Calculated properties

crystal	space group	functional	result
potassium yttrium cadmium bromide KYCdBr6	P-31c	r2SCAN+rVV10	average atomic basin volume of potassium from Bader analysis 22.1 Å³; average atomic basin volume of yttrium from Bader analysis 14.8 Å³; average atomic basin volume of cadmium from Bader analysis 17.0 Å³; average atomic basin volume of bromine from Bader analysis 41.4 Å³
Ba3B6O11(OH)2	Pc	r2SCAN	average atomic basin volume of barium from Bader analysis 24.5 Å³; average atomic basin volume of hydrogen from Bader analysis 1.6 Å³; average atomic basin volume of boron from Bader analysis 1.3 Å³; average atomic basin volume of oxygen from Bader analysis 14.8 Å³
barium nickel platinum oxide Ba2NiPtO6	Fm-3m	r2SCAN+U	average atomic basin volume of barium from Bader analysis 20.8 Å³; average atomic basin volume of nickel from Bader analysis 8.5 Å³; average atomic basin volume of platinum from Bader analysis 10.9 Å³; average atomic basin volume of oxygen from Bader analysis 11.7 Å³
As1 K2 P1 Zn2	P-6m2	r2SCAN+rVV10	average atomic basin volume of potassium from Bader analysis 21.3 Å³; average atomic basin volume of zinc from Bader analysis 19.1 Å³; average atomic basin volume of arsenic from Bader analysis 34.4 Å³; average atomic basin volume of phosphorus from Bader analysis 33.2 Å³
intermetallic Au2InBi	Pmmn	r2SCAN	average atomic basin volume of gold from Bader analysis 24.2 Å³; average atomic basin volume of indium from Bader analysis 20.3 Å³; average atomic basin volume of bismuth from Bader analysis 27.5 Å³
yttrium iridium arsenide Y2IrAs	Amm2	r2SCAN	average atomic basin volume of yttrium from Bader analysis 15.2 Å³; average atomic basin volume of iridium from Bader analysis 30.1 Å³; average atomic basin volume of arsenic from Bader analysis 27.2 Å³
intermetallic BaSr5Zn6	Cmmm	r2SCAN	average atomic basin volume of barium from Bader analysis 30.1 Å³; average atomic basin volume of strontium from Bader analysis 22.3 Å³; average atomic basin volume of zinc from Bader analysis 36.5 Å³
As1 Ge1 La1 Ru2	I4mm	r2SCAN	average atomic basin volume of lanthanum from Bader analysis 21.2 Å³; average atomic basin volume of ruthenium from Bader analysis 18.4 Å³; average atomic basin volume of germanium from Bader analysis 17.1 Å³; average atomic basin volume of arsenic from Bader analysis 18.7 Å³
intermetallic PdAuZn5	P4/mmm	r2SCAN	average atomic basin volume of palladium from Bader analysis 19.2 Å³; average atomic basin volume of gold from Bader analysis 22.9 Å³; average atomic basin volume of zinc from Bader analysis 13.7 Å³
hexagonal BaAl2O4	P63	r2SCAN	average atomic basin volume of barium from Bader analysis 25.3 Å³; average atomic basin volume of aluminum from Bader analysis 3.5 Å³; average atomic basin volume of oxygen from Bader analysis 17.8 Å³
Ca5Si2As6	Pbam	r2SCAN	average atomic basin volume of calcium from Bader analysis 14.1 Å³; average atomic basin volume of silicon from Bader analysis 15.2 Å³; average atomic basin volume of arsenic from Bader analysis 34.6 Å³
Ho2 O13 Te5	P-1	r2SCAN+rVV10	average atomic basin volume of holmium from Bader analysis 12.7 Å³; average atomic basin volume of tellurium from Bader analysis 17.6 Å³; average atomic basin volume of oxygen from Bader analysis 14.2 Å³
strontium bismuth gallium oxide Sr2BiGaO6	P21/c	r2SCAN	average atomic basin volume of strontium from Bader analysis 15.9 Å³; average atomic basin volume of bismuth from Bader analysis 12.1 Å³; average atomic basin volume of gallium from Bader analysis 7.0 Å³; average atomic basin volume of oxygen from Bader analysis 13.3 Å³
C1 Sb1 Zr2	R-3m	r2SCAN	average atomic basin volume of zirconium from Bader analysis 14.0 Å³; average atomic basin volume of carbon from Bader analysis 15.6 Å³; average atomic basin volume of antimony from Bader analysis 29.6 Å³
intermetallic Mg6PdAg3	P21/m	r2SCAN	average atomic basin volume of magnesium from Bader analysis 6.9 Å³; average atomic basin volume of palladium from Bader analysis 39.3 Å³; average atomic basin volume of silver from Bader analysis 33.6 Å³
barium zinc chloride Ba2ZnCl6	P21/c	r2SCAN+rVV10	average atomic basin volume of barium from Bader analysis 25.7 Å³; average atomic basin volume of zinc from Bader analysis 10.3 Å³; average atomic basin volume of chlorine from Bader analysis 30.1 Å³
francium manganese chloride Fr2MnCl6	Fm-3m	r2SCAN+U+rVV10	average atomic basin volume of francium from Bader analysis 39.0 Å³; average atomic basin volume of manganese from Bader analysis 8.4 Å³; average atomic basin volume of chlorine from Bader analysis 30.2 Å³
strontium palladium silicide Sr2Pd5Si3	Ibam	r2SCAN	average atomic basin volume of strontium from Bader analysis 17.5 Å³; average atomic basin volume of palladium from Bader analysis 21.8 Å³; average atomic basin volume of silicon from Bader analysis 15.4 Å³
Cu6 Fe1 Ge1 Se8	F-43m	r2SCAN	average atomic basin volume of copper from Bader analysis 14.5 Å³; average atomic basin volume of iron from Bader analysis 13.3 Å³; average atomic basin volume of germanium from Bader analysis 16.4 Å³; average atomic basin volume of selenium from Bader analysis 27.1 Å³
Ho3Ir2Ge3	Cmcm	r2SCAN	average atomic basin volume of holmium from Bader analysis 16.1 Å³; average atomic basin volume of iridium from Bader analysis 24.4 Å³; average atomic basin volume of germanium from Bader analysis 20.2 Å³
La2 Ni1 Pb3 Pt2 Yb1	Amm2	r2SCAN	average atomic basin volume of lanthanum from Bader analysis 21.6 Å³; average atomic basin volume of ytterbium from Bader analysis 16.8 Å³; average atomic basin volume of nickel from Bader analysis 16.4 Å³; average atomic basin volume of platinum from Bader analysis 28.0 Å³; average atomic basin volume of lead from Bader analysis 26.8 Å³
Ni1 O2 Se1	P1	r2SCAN+U	average atomic basin volume of nickel from Bader analysis 11.7 Å³; average atomic basin volume of selenium from Bader analysis 19.5 Å³; average atomic basin volume of oxygen from Bader analysis 13.9 Å³
C2 Ge1 Sc4 Sn1	P-6m2	r2SCAN	average atomic basin volume of scandium from Bader analysis 10.7 Å³; average atomic basin volume of tin from Bader analysis 32.8 Å³; average atomic basin volume of germanium from Bader analysis 28.5 Å³; average atomic basin volume of carbon from Bader analysis 17.8 Å³
molybdenum gallium carbide Mo2Ga2C	P63/mmc	r2SCAN	average atomic basin volume of molybdenum from Bader analysis 14.0 Å³; average atomic basin volume of gallium from Bader analysis 17.6 Å³; average atomic basin volume of carbon from Bader analysis 9.1 Å³